With DFT-LDA, we obtain for a neutral missing indium atom in Zr₇In (Fm-3m, No. 225) (32-atom cell) a DOS within ~0.4 eV of EF of 1.462 states/eV per atom.
With SevenNet-l3i5 (machine-learned potential), we obtain for a (010) slab of KNO₂ (P2₁/c, No. 14) (4.8 Å film) a surface energy per unit area of 0.24 J m-2.